Calculated properties

We ran r2SCAN on the Zr-Nb-Al compound ZrNbAl$_{6}$ (P4/mmm) (spin-orbit: if heavy) and found that its phonon-limited resistivity at 300 K along the best direction in r2SCAN, with any correction for spin-orbit coupling is 16.23 μΩ cm, its ratio of the highest to the lowest resistivity by direction in r2SCAN, with any correction for spin-orbit coupling is 1.36, its phonon-limited resistivity at 77 K by Ziman's formula in r2SCAN, with any correction for spin-orbit coupling is 1.59 μΩ cm, its rise of the phonon-limited resistivity with temperature at 300 K in r2SCAN, with any correction for spin-orbit coupling is 0.405 % per K, its Drude lifetime of the electrons at 300 K in r2SCAN, with any correction for spin-orbit coupling is 31.4 fs and its plasma energy in r2SCAN is 2.96 eV.
We ran r2SCAN on a (111) slab of Ag$_{2}$InGaTe$_{2}$Se$_{2}$ (P1) and found that its surface energy is 0.30 J/m2.
When a (111) slab of Li-Y-Bi compound LiYBi$_{2}$ (P4/nmm) is calculated with r2SCAN, the surface energy is 0.65 J/m2.
When the scandium chromium sulfide ScCrS$_{3}$ (P6$_{3}$22) is calculated with r2SCAN, the formation energy is -1.57 eV/atom.
When the lithium silver telluride Li$_{4}$Ag$_{2}$Te$_{3}$ (P-3m1) is calculated with r2SCAN+D4, the shear modulus is 17 GPa and the Young's modulus is 44 GPa.
When Sr2CeO4 (Pbam) is calculated with HSE06, the highest vibration at Γ, without the longitudinal shift, in HSE06 is 587 cm⁻¹, the strength of the strongest infrared line in HSE06 is 1947 km/mol per formula unit, the strength per volume of all the infrared lines in HSE06 is 48.09 km/mol per Å³, the share of the strongest infrared line in the strength of all, in HSE06 is 36 % and the frequency of the strongest infrared line in HSE06 is 253 cm⁻¹.
We ran HSE06 on IrO2 (P42/mnm) and found that its density is 11.76 g/cm³ and its energy above competing phases is -333 meV/atom. Experiment gives it a density of 11.66 g/cm³ (tetragonal).
When the yttrium silver antimonide Y$_{3}$Ag$_{3}$Sb$_{4}$ (I-43d) is calculated with r2SCAN+rVV10, the volume is 24.1 Å³/atom.
When WTe3O12 (R-3) (temperature: 300, mass of: W, mass: 127.6) is calculated with Boltzmann equation in PET-MAD, on a structure that the potential relaxed and DFT didn't, with W's mass set to 127.6, the mean lattice thermal conductivity at 300 K by the Boltzmann equation in a learned potential, with one element's mass changed is 31.98 W/(m K), the lattice thermal conductivity in its best direction at 300 K by the Boltzmann equation in a learned potential, with one element's mass changed is 38.26 W/(m K), the lattice thermal conductivity in its worst direction at 300 K by the Boltzmann equation in a learned potential, with one element's mass changed is 28.84 W/(m K), the ratio of the best direction's lattice thermal conductivity to the worst's at 300 K by the Boltzmann equation in a learned potential, with one element's mass changed is 1.33, the mean lattice thermal conductivity with one isotope of each element at 300 K by the Boltzmann equation in a learned potential, with one element's mass changed is 32.59 W/(m K) and the mean width of the phonons, as a share of their frequency, at 300 K by the Boltzmann equation in a learned potential, with one element's mass changed is 1.10 %.
We ran r2SCAN+rVV10 on Bi$_{2}$O$_{4}$F (C2/c) and found that its volume is 14.3 Å³/atom.
When the Ti-Hg compound TiHg$_{2}$ (P-3m1) is calculated with optB86b-vdW, the theoretical band gap is 0.00 eV.
We ran r2SCAN on the (110) surface of LiCdSb (F-43m) and found that its surface energy is 0.43 J/m2.
We ran r2SCAN on the strontium yttrium nitride Sr$_{2}$YN$_{2}$ (R-3m) and found that its volume is 22.5 Å³/atom.
We ran r2SCAN on CaAlC (R-3m) and found that its formation energy is -0.23 eV/atom.
We ran r2SCAN0 on lanthanum(III) tungstate (Pbcn) and found that its static dielectric constant is 6.2.
When RbGaSi7P2 (Pm) is calculated with HSE06, the volume is 21.6 Å³/atom.
We ran Boltzmann equation in the hybrid HSE06 on YV(BO$_{3}$)$_{2}$ (R-3) (temperature: 300) and found that its mean width of the phonons, as a share of their frequency, at 300 K by the Boltzmann equation in HSE06 is 1.37 % and its share of the lattice thermal conductivity that is tunnelling between modes at 300 K by the Boltzmann equation in HSE06 is 3.04 %.
We ran LDA on the Mo-Re-Os compound MoReOs$_{6}$ (P-6m2) and found that its reflectance at 58.4 nm by TDDFT is 44.4 %, its reflectance at 30.4 nm by TDDFT is 1.23 %, its depth of absorption at 58.4 nm by TDDFT is 3.8 nm and its depth of absorption at 30.4 nm by TDDFT is 15.9 nm.
We ran r2SCAN on the Ti-Zn-In compound TiZn$_{2}$In (P4/mmm) and found that its density is 7.39 g/cm³, its energy above competing phases is -2 meV/atom, its cohesive energy is 2.73 eV/atom and its states at Fermi level is 0.42 per eV per atom.
When Cs2MgSnTe4 (C2/c) is calculated with r2SCAN+rVV10, the net magnetic moment is 0.00 μB/atom.
When the strontium hafnium oxide Sr$_{2}$HfO$_{4}$ (Pbca) is calculated with r2SCAN, the shear modulus is 58 GPa and the Young's modulus is 152 GPa.
We ran Boltzmann equation in r2SCAN+U on 2H delafossite copper aluminum oxide (temperature: 300, grain: 20) and found that its mean lattice thermal conductivity at 300 K by the Boltzmann equation in r2SCAN+U is 63.83 W/(m K), its lattice thermal conductivity in its worst direction at 300 K by the Boltzmann equation in r2SCAN+U is 55.01 W/(m K), its ratio of the best direction's lattice thermal conductivity to the worst's at 300 K by the Boltzmann equation in r2SCAN+U is 1.48, its mean width of the phonons, as a share of their frequency, at 300 K by the Boltzmann equation in r2SCAN+U is 1.56 %, its share of the lattice thermal conductivity that is tunnelling between modes at 300 K by the Boltzmann equation in r2SCAN+U is 0.40 % and its mean lattice thermal conductivity in r2SCAN+U at 300 K in grains of 20 nm is 16.5 W/(m K). As measured, CuAlO2 (delafossite, R-3m) has a thermal conductivity of 3.5 W/(m K) (298 K, bulk material).
When the Ti-Ta-Al compound TiTa$_{3}$Al$_{3}$ (P-6m2) is calculated with r2SCAN, the formation energy is -0.29 eV/atom.
When the rubidium molybdenum nitride Rb$_{3}$Mo$_{2}$N$_{5}$ (R-3c) is calculated with HSE06, the formation energy is -0.39 eV/atom.